r2SCAN run on antiperovskite BiSr₃N, temperature: 300 finished: κ_ph ∥ c (300 K, BTE, r2SCAN) = 2.91 W/m·K